DFT results

Compound & Symmetry & Method & Result \\
\hline
NaPtPS4 & I4/mcm & HSE06 & formation enthalpy -0.7 eV/atom \\
PdIr₃Y₄ & #123 & HSE06 & bulk modulus B_0 128 GPa \\